- monoclinic Na₂LaAcS₄ [P2/m]: r2SCAN+rVV10 mean Bader charge (Na) 0.87 e, mean Bader charge (La) 1.92 e, mean Bader charge (Ac) 2.04 e, mean Bader charge (S) -1.42 e
- Sr2Ru2Ge2C [C2/m]: r²SCAN plasma frequency 3.37 eV, rms Fermi velocity 5.37 ×10⁵ m/s, resistivity times mean free path 24.2 ×10⁻¹⁶ Ω m², lowest plasma frequency 2.14 eV, highest plasma frequency 4.20 eV, resistivity times mean free path along best axis 15.9 ×10⁻¹⁶ Ω m²
- tetragonal Pr₄O₄(AsO₄)Br [P4₂/m]: r²SCAN (remark: 4f levels left out) energy above hull 0.0 meV/atom, density 5.96 g/cm³
- trigonal Cs₃CaCd₂Br₉ [P-3m1]: r2SCAN+rVV10 energy above hull 13 meV/atom, cohesive energy 3.11 eV/atom, density 4.48 g/cm³
- ThOTe [P4/nmm]: r²SCAN electrons per atom (filled shells, Th 6d) 1.8, band centre from the valence band top (filled shells, Th 6d) -4.05 eV, electrons per atom (filled shells, Th 5f) 0.6, band centre from the valence band top (filled shells, Th 5f) -2.88 eV, electrons per atom (filled shells, O 2p) 4.7, band centre from the valence band top (filled shells, O 2p) -5.02 eV
- SrPtAuAl2 [P4/nmm]: r²SCAN formation energy -0.9 eV per atom
- rhombohedral Y₃Pt₈Ag [R3m]: r²SCAN mean Bader charge (Y) 1.83 e, mean Bader charge (Pt) -0.69 e, mean Bader charge (Ag) 0.02 e
- Cs2SiBrCl5 [I4mm]: r2SCAN+rVV10 hole mass (in the ab plane) 3.1 m_e, hole mass (along c) 1.5 m_e
- RbTlAl2Br8 [R-3]: r2SCAN+rVV10 shifted to the HSE06 gap refractive index at 589 nm (across c) 1.84, refractive index at 589 nm (along c) 1.83
- monoclinic Ba₈Sn₂Bi [C2/m]: r²SCAN nearest neighbours (Ba–Bi) 3.53 Å, nearest neighbours (Ba–Sn) 3.58 Å
- rhombohedral HfSn(BO₃)₂ [R-3]: r²SCAN elastic constant (C15) -8.0 GPa
- triclinic Cu₂WO₄ [P-1]: r²SCAN distance to the next valence band 0.06 eV